[r2SCAN meta-GGA] Ir4MnOsRe2 in Pmma: mass density = 20.40 g/cm^3, signed distance to the hull of all other phases (positive above) = 41 meV per atom, atomisation energy per atom = 7.12 eV per atom, DOS at EF = 0.66 per eV per atom